* InGaZnO4 (amorphous), O atom (bonded to 1 Ga and 2 Zn; to 1 In, 1 Ga and 2 Zn without the defect; 3.24 Å from the defect) at an O vacancy holding two H (charge +2; as one H on metal and a hydroxyl; the missing O was bonded to 3 In and 1 Zn; nearest metals In at 1.8 Å, Zn at 2.0 Å, In at 2.4 Å, In at 2.6 Å and Ga at 3.5 Å): r2SCAN (remark: such values missed their lab check; a learned potential made the glass; includes a lasting rearrangement of the glass) quadrupole coupling C_Q of ¹⁷O 3.79 MHz, field-gradient asymmetry η 0.53